| compound | space group | method | avg. Im ε_inter for λ from 800 to 2500 nm |
|---|---|---|---|
| Sr5Au2N2 | C2/m | r2SCAN+rVV10 | 12 |
| tetragonal In8Ag4Sr | I4/mmm | r²SCAN | 74 |